compound  symmetry  system  functional  largest spin moment on one atom [μB]  lab value
La2ScFeO6  #148  at 20 GPa  mBJ  0.896  -
Cr4Sn2O9F2  #12  -  PBE+U  2.750  -
α-FeSO4  Cmcm  +2.4% uniaxial strain along [100], other dimensions held  HSE03  3.723  unstrained FeSO4 (CrVO4 type, Cmcm): ordered moment = 4.1 μB (for Fe)
ilmenite-type manganese metastannate  -  -  PBEsol+U  4.598  -